Computed values

formula; space group; system; functional; remark; result
InGaZnO4 (IGZO); P2/m; complex formed by Sn replacing Ga and a vacant In site (Sn_Ga–Va_In), with its cations ordered, on the In site with 6 O neighbours at a mean 2.19 Å, net spin 2 μB at charge 0 and 1 μB at charge -1; HSE06; "one charge is never the lowest (negative U); the same atoms are lower as another defect; the carrier changes its orbital on the way; such barriers missed their lab check, and real ones can be far lower"; "Marcus electron-capture barrier, q = 0 0.19 eV; Marcus hole-capture barrier, q = -1 0.00 eV"
amorphous phase of ZnSnO3; -; one H2 molecule; r2SCAN+rVV10; "not checked against measurements; a learned potential made the glass; for the intact gas, which may also react with the glass; in some cells one of the path's saddles is unconfirmed, so the barrier may be too low, or a lower path may be missing, or the gas reacts beyond the saddle, or the energy may include a settling of the glass"; "median permeation barrier over 3 cells (highest point on the lowest-barrier path through the glass, relative to the free gas) 1.66 eV; permeation barrier height ΔE‡ + ΔZPE (highest point of the easiest path through the glass minus the free gas, median of 3 cells) 1.85 eV"